Computed values

| crystal | symmetry | system | measured | method | theoretical electronic band gap [eV] |
|---|---|---|---|---|---|
| ordered Hf0.25Zr0.75Se2 | Amm2 | - | - | HSE06@PBE | 1.2 |
| Zn2STe | P-4m2 | - | ZnS0.5Te0.5 (alloy): band gap 2.36 eV | DFT-PBE | 0.9 |
| MgZr2O5 | Cmcm | at p = 5 GPa | - | hybrid DFT (HSE06) | 6.1 |
| LaLuO3 | Pnma | - | optical gap 5.6 eV (perovskite) | TPSS | 4.5 |
| ordered In0.5Ga0.5Sb | P3m1 | -3.6% strain applied along the [11-20] axis | unstrained In0.5Ga0.5Sb (alloy, F-43m): band gap 0.34 eV | DFT-PBEsol | 0.0 |
| In2B3N3As2 | R3m | at p = 6 GPa | - | r2SCAN+rVV10 | 0.0 |
| rhombohedral PbZrO3 | R3m | - | - | GW (G₀W₀@PBE) | 3.5 |
| TaMoS2Te2 | P3m1 | - | - | LDA+SOC | 0.0 |
| Ru2CoIrSi8 | R3m | at p = 12 GPa | - | DFT-PBEsol | 0.0 |
| ordered Hf0.5Ti0.5O2 | P-4m2 | - | Hf0.5Ti0.5O2 (orthorhombic, Pbcn): optical gap 3.42 eV (film, annealed, indirect allowed transition, XPS Hf:Ti 0.38:0.62, optical absorption) | hybrid DFT (HSE06) | 3.9 |
| K4SnS4 | P-43m | under biaxial strain of +1.5% in the (001) plane, other dimensions fixed | - | PBE0@PBE | 3.5 |
| SnGeSb2Te5 | Cm | +2% strain applied along the [001] axis | - | DFT-PBE | 0.0 |